Computed values

formula & system & theory & remark & result \\
\hline
electron-impact ion-pair formation from gas-phase ZrFCl$_3$ giving ZrFCl$_2$⁺ and Cl⁻ & - & CCSD(T)//ωB97X-D3(BJ) & not checked against measurements & minimum energy thermochemically required for the reaction at 0 K 9.34 eV \\
gas-phase ion-pair formation e⁻ + Ge(CH2SiMe3)Cl3 → Ge(CH2SiMe3)Cl2⁺ + Cl⁻ + e⁻ & - & B2GP-PLYP-D3(BJ)//ωB97X-D3(BJ) & not checked against measurements & minimum energy thermochemically required for the reaction at 0 K 7.59 eV \\
pentane-2,4-dionate on the Ir(111) surface & 1.03 nm² cell, acac: acetylacetonate & optB88-vdW//rev-vdW-DF2 & not checked against measurements & adlayer formation energy per adsorbate at 1.0 nm⁻², from CH$_4$(g), H$_2$O(g) and H$_2$(g) 4.10 eV; adlayer formation energy per adsorbate at 1.9 nm⁻², from CH$_4$(g), H$_2$O(g) and H$_2$(g) 4.03 eV; adlayer formation energy per adsorbate at 2.9 nm⁻², from CH$_4$(g), H$_2$O(g) and H$_2$(g) 4.28 eV; adlayer formation energy per adsorbate at 3.9 nm⁻², from CH$_4$(g), H$_2$O(g) and H$_2$(g) 4.42 eV \\
[Pt(NH$_2$OH)(H$_2$O)$_3$]2+ (solvent: water) & square planar, singlet, ligand bound by 1 amine N, protonated at O on N; ligand, in any protonation state: hydroxylamine & B3LYP-D4/C-PCM with no outer waters & - & d(O–H) of the most positively charged hydrogen 0.976 Å; ZPVE 319.7 kJ/mol; CN_Pt 4 \\
beta-Ga$_2$O$_3$ & Cr on the Ga site (Cr$_{\mathrm{Ga}}$), charge +2, spin 1/2, on the Ga site with 4 O at a mean 1.84 Å, about Cs symmetry, nucleus: Ga with 6 O at 1.90 to 2.14 Å, 3.33 Å from the atom with the most spin & DFT-HSE06 & the isotropic part lacks core polarization & Fermi contact term for ⁶⁹Ga 11.4 MHz; anisotropic part (A∥ − a$_{iso}$)/2 of the ⁶⁹Ga hyperfine interaction 1.07 MHz \\
gas-phase reaction TaCl(NMe2)4 → TaCl(NMe2)3 + NMe2 & - & PBE0-D3(BJ) & - & R(Ta-N_LG) in the reactant, LG = leaving group 2.019 Å; sum of Wiberg-Mayer bond orders to the leaving ligand 0.92; k$_{rel}$ (relaxed force constant) of the bond undergoing dissociation 293 N/m; q$_{Bader}$(LG), reactant (LG = leaving group) -0.51 e; D$_e$ to unrelaxed fragments 417 kJ/mol \\
dissociative electron ionisation of an isolated SiO(OH)$_2$ molecule into Si(OH)$_2$⁺, atomic oxygen and 2 outgoing electrons & - & CCSD(T)//ωB97X-D3(BJ) & not checked against measurements & minimum energy thermochemically required for the reaction at 0 K 14.86 eV \\
gas-phase dissociative electron attachment e⁻ + SbH2(NHMe) → SbH(NHMe) + H⁻ & - & PBE0-D3(BJ)//ωB97X-D3(BJ) & not checked against measurements & minimum energy thermochemically required for the reaction at 0 K 2.01 eV \\